| Crystal | Symmetry | System | Functional | Remark | Surface energy [J/m^2] |
|---|---|---|---|---|---|
| triclinic RuSi4P4 | P1 | (1-10) slab | DFT (r2SCAN) | may be polar | 1.47 |
| cubic Hg3Se2F2 | I2_13 | (100) slab | r²SCAN+rVV10 | - | 0.54 |